Simulation summary

1. Ir(111) with no preadsorbed species, band of the C-H stretch of CH3 bonded to C (the higher in wavenumber of 2 such; one mode per cell) at the reacting site after the step Pt(MeCp)Me3 → Pt(MeCp)Me2* + Me*, in-plane cell area of 1.0 nm²: r²SCAN+rVV10 (remark: such values missed their lab check in r2SCAN+rVV10; other bonds also changed, which the equation doesn't show; the product may have lower forms) harmonic normal-mode frequency 3042 cm⁻¹, anharmonic wavenumber ν̃_anh (Morse approximation) 2913 cm⁻¹, harmonic freq. (deuterated, H → D) 2221 cm⁻¹
2. GaN(10-10) with NH2 and H coadsorbed one per site on all first-layer Ga and N atoms respectively, band of the bend of NH bonded to Ga and Hf (one mode per cell) at the reacting site after the step N-H* + HfCl4 → N-HfCl3* + HCl, in-plane cell area of 1.0 nm²: rev-vdW-DF2 (remark: the product may have lower forms) harmonic normal-mode frequency 997 cm⁻¹
3. amorphous InGaZnO4 with 6.9 OH per nm², band of the Ga-O stretch of O bonded to Ga and Hf (mixed with the Hf-O stretch of O bonded to Ga and Hf; one mode per cell) at the reacting site after the step O-H* + HfCl4 → O-HfCl3* + HCl, 1.2 nm² cell: DFT-PBEsol (remark: such values missed their lab check in r2SCAN+rVV10; one small patch, and a learned potential made the glass; the product may have lower forms) harmonic normal-mode frequency 467 cm⁻¹
4. Ru(0001) with no preadsorbed species, band of the symmetric C-H stretch of CH2 bonded to N and Ru (mixed with the symmetric C-H stretch of CH3 bonded to N; one mode per cell) at the reacting site after the step NMe2* → MeN=CH2* + H* (earlier: NMe2 is adsorbed alone), in-plane cell area of 1.0 nm²: rev-vdW-DF2 (remark: such values missed their lab check in r2SCAN+rVV10; the product may have lower forms) harmonic normal-mode frequency 2860 cm⁻¹
5. 4H-SiC, Ga_Si–Mg_Si, 4H polytype, charge 0, Cs symmetry, local vibrational mode: the highest of 3, mostly of atoms other than the defect's Mg, in a phonon gap: RPBE at r²SCAN's lattice (remark: its lab check passed, but had no case like this) mode frequency (harmonic) 661 cm⁻¹
6. zinc-blende ZnS(110), with one H2S for each top Zn, a third of them split into SH and H, band of the skeletal bend at Mo bonded to Cl, two O and S (one mode per cell) at the reacting site after the step S-H* + MoO2Cl2 → S-MoO2Cl* + HCl, 1.2 nm² cell: rev-vdW-DF2 (remark: the product may have lower forms) harmonic normal-mode frequency 317 cm⁻¹
7. W(110) with no preadsorbed species, band of the bend of CH bonded to two C and two W (mixed with the bend of CH bonded to two C and three W; the 4th highest in wavenumber of 5 such; one mode per cell) at the reacting site after the step RuCp2 → Ru(C5H5)* + C5H5*, in-plane cell area of 1.1 nm²: DFT-PBEsol (remark: such values missed their lab check in r2SCAN+rVV10; the product may have lower forms) harmonic normal-mode frequency 788 cm⁻¹
8. diamond cubic Si [Fd-3m], S on Si's site next to interstitial F, charge 0, C1 but nearly Cs symmetry, local vibrational mode: the only one, mainly a stretch of Si-F: DFT-r2SCAN (remark: a nearby empty level may soften the modes too much) mode frequency (harmonic) 824 cm⁻¹, harmonic frequency calculated in the 64-atom host supercell with one k-point 801 cm⁻¹, harmonic wavenumber for ²⁸Si → ³⁰Si substitution at a site 1.62 Å from the F atom of the defect 814 cm⁻¹
9. (101)-oriented alpha-cristobalite SiO2 with 4.9 Q3 Si-OH surface sites per nm², band of the O-H stretch of weakly hydrogen-bonded OH bonded to Si (2 modes per cell) at the reacting site after the step O-H* + HfCl4 → O-HfCl3* + HCl, in-plane cell area of 1.6 nm²: r²SCAN+rVV10 (remark: such values missed their lab check in r2SCAN+rVV10; the product may have lower forms) intensity-weighted mean harmonic frequency 3780 cm⁻¹, harmonic freq. (deuterated, H → D) 2754 cm⁻¹
10. clean (010) surface of the β polymorph of Ga2O3, band of the umbrella of CH3 bonded to Si (3 modes per cell) at the reacting site after the step SiMe3(NMe2) → SiMe3* + NMe2*, in-plane cell area of 1.4 nm²: DFT-PBEsol (remark: such values missed their lab check in r2SCAN+rVV10; the product may have lower forms) intensity-weighted mean harmonic frequency 1205 cm⁻¹
11. Al(111) with no preadsorbed species, band of the symmetric Al-Mo stretch of Mo bonded to four Al, two Cl and O (mixed with the motion of the slab's own bonds; Mo-Cl stretch of Cl bonded to Mo; one mode per cell) at the reacting site after the step MoO2Cl2 → MoOCl2* + O*, in-plane cell area of 1.1 nm²: r²SCAN+rVV10 (remark: such values missed their lab check in r2SCAN+rVV10; the product may have lower forms; less sure, as it couples to atoms that were held) harmonic normal-mode frequency 354 cm⁻¹
12. bare Ge(100), with buckled dimers (p(2×2)), gain peak (mostly the antisymmetric C-H stretch of CH3 bonded to Si) in the infrared difference spectrum (after less before, reacting groups only, field normal to the surface, 20 cm-1 line width) of the step SiMe3(NMe2) → SiMe3* + NMe2*, 1.3 nm² cell: r²SCAN+rVV10 (remark: the product may have lower forms) harmonic normal-mode frequency 3083 cm⁻¹
13. hydroxylated α-Al2O3(0001) slab bearing 15.3 bridging OH per square nanometer of surface, band of the Al-O stretch of OH bonded to two Al (mixed with the rock of CH3 bonded to Si; antisymmetric Si-C stretch of CH3 bonded to Si; one mode per cell) at the reacting site before the step O-SiMe3* + ZnEt2 → O-ZnEt* + SiMe3Et (earlier: SiMe3(NMe2) binds at O-H and loses NMe2 as HNMe2), in-plane cell area of 1.4 nm²: r²SCAN+rVV10 (remark: such values missed their lab check in r2SCAN+rVV10) harmonic normal-mode frequency 658 cm⁻¹
14. a-Si3N4 surface model with NH2 and NH terminations (areal densities of 4.3 and 4.3 nm⁻², respectively), band of the antisymmetric N-H stretch of weakly hydrogen-bonded NH2 bonded to Si (mixed with the symmetric N-H stretch of hydrogen-bonded NH2 bonded to Si; one mode per cell) at the reacting site before the step N-H* + SiMe3(NMe2) → N-SiMe3* + HNMe2, in-plane cell area of 1.2 nm²: r²SCAN+rVV10 (remark: such values missed their lab check in r2SCAN+rVV10; one small patch, and a learned potential made the glass) harmonic normal-mode frequency 3517 cm⁻¹
15. hydroxylated m-HfO2(001) with 7.6 bridging OH/nm², band of the O-H stretch of OH bonded to two Hf (the lower in wavenumber of 2 such; one mode per cell) at the reacting site after the step O-H* + O-MoO2Cl* → (O)2MoO2* + HCl (earlier: MoO2Cl2 binds at O-H and loses Cl as HCl), in-plane cell area of 1.1 nm²: r²SCAN+rVV10 (remark: such values missed their lab check in r2SCAN+rVV10; the product may have lower forms) harmonic normal-mode frequency 3808 cm⁻¹, anharmonic wavenumber ν̃_anh (Morse approximation) 3621 cm⁻¹, harmonic freq. (deuterated, H → D) 2771 cm⁻¹
16. Rh(111) with no preadsorbed species, band of the rock of CH3 bonded to In (the 2nd highest in wavenumber of 3 such; one mode per cell) at the reacting site after the step InMe3 → InMe2* + Me*, in-plane cell area of 1.0 nm²: DFT-PBEsol (remark: such values missed their lab check in r2SCAN+rVV10; the product may have lower forms) harmonic normal-mode frequency 655 cm⁻¹
17. diamond (C), S_C–H_i, charge -1, Cs symmetry, local vibrational mode: the 2nd highest of 3, a bend or wag of H across its bond to S: PBEsol at r²SCAN's lattice mode frequency (harmonic) 1934 cm⁻¹
18. Mo(110) with no preadsorbed species, band of the symmetric Mo-Si stretch of SiH bonded to three Mo (one mode per cell) at the reacting site before the step SiH3* → SiH2* + H* (earlier: SiH4 dissociates at its bond to H), in-plane cell area of 1.1 nm²: r²SCAN+rVV10 (remark: such values missed their lab check in r2SCAN+rVV10) harmonic normal-mode frequency 371 cm⁻¹, harmonic freq. (deuterated, H → D) 356 cm⁻¹
19. HfZrO4 [Pc], N_O–Si_Hf, polar orthorhombic phase, Hf and Zr in alternate (001) planes, charge +3, at a 3-fold site of O, C1 symmetry, local vibrational mode: the highest of 2: PBEsol at r²SCAN's lattice (remark: its lab check passed, but had no case like this) mode frequency (harmonic) 950 cm⁻¹
20. hexagonal La2O3 [P-3m1], N on O's site next to Si on La's site, charge 0, at a 4-fold site of O, C1 but nearly Cs symmetry, local vibrational mode: the highest of 5, mainly a stretch of Si-N: DFT-r2SCAN (remark: its lab check passed, but had no case like this) mode frequency (harmonic) 867 cm⁻¹, harmonic frequency with the defect's ²⁸Si replaced by ³⁰Si 858 cm⁻¹, harmonic vibrational frequency with the defect's ¹⁴N replaced by ¹⁵N 849 cm⁻¹
21. cubic Y2O3, V_O–H_i, charge +1, C1 symmetry, local vibrational mode: the 3rd highest of 3: RPBE at r²SCAN's lattice (remark: the H fills the vacancy) mode frequency (harmonic) 852 cm⁻¹
22. zinc-blende InP [F-43m], Be_In center, charge -1, Td symmetry, local vibrational mode: the highest of 2, 3-fold degenerate: DFT-r2SCAN mode frequency (harmonic) 440 cm⁻¹, harmonic frequency calculated in the 64-atom host supercell with one k-point 447 cm⁻¹
23. zinc-blende GaAs [F-43m], S on As's site next to interstitial H, charge 0, C3v symmetry, local vibrational mode: the 3rd highest of 4, 2-fold degenerate: RPBE at r²SCAN's lattice (remark: may lie within the host's longitudinal optical band) harmonic frequency calculated in the 64-atom host supercell with one k-point 299 cm⁻¹
24. hydroxylated m-ZrO2(001) with 7.5 bridging OH/nm², band of the O-H stretch of OH bonded to two Zr (one mode per cell) at the reacting site before the step O-H* + SiMe3(NMe2) → O-SiMe3* + HNMe2, in-plane cell area of 1.1 nm²: rev-vdW-DF2 (remark: such values missed their lab check in r2SCAN+rVV10) harmonic normal-mode frequency 3687 cm⁻¹
25. HfSiO4 [I4_1/amd], P_Si–P_Si, charge 0, C1 symmetry, local vibrational mode: the only one: DFT-r2SCAN (remark: its lab check passed, but had no case like this; the structure may be metastable in r2SCAN; may lie within the host's longitudinal optical band) mode frequency (harmonic) 1144 cm⁻¹, harmonic wavenumber after ¹⁶O → ¹⁸O isotopic substitution of one oxygen atom 1.53 Å from the defect's phosphorus 1135 cm⁻¹
26. zinc-blende CdTe, P_Te–P_Te, charge +1, C2v symmetry, local vibrational mode: the 3rd highest of 5, shared by the defect's P and P: RPBE at r²SCAN's lattice harmonic frequency calculated in the 64-atom host supercell with one k-point 253 cm⁻¹
27. Si0.5Ge0.5(100) bearing OH at the Si end and H at the Ge end of each dimer, zigzagging along the dimer row, band of the skeletal bend at Si bonded to three C and O (mixed with the motion of the slab's own bonds; one mode per cell) at the reacting site after the step O-H* + SiMe3(NMe2) → O-SiMe3* + HNMe2, in-plane cell area of 1.2 nm²: DFT-PBEsol (remark: one random arrangement of the alloy; the product may have lower forms) harmonic normal-mode frequency 293 cm⁻¹